Computed values

r2SCAN+rVV10 gives LiCu2 [Fd-3m] an incompressibility of 88 GPa. r2SCAN gives the ScRhSi (102) surface [Pnma] a surface energy per unit area of 1.9 J m-2.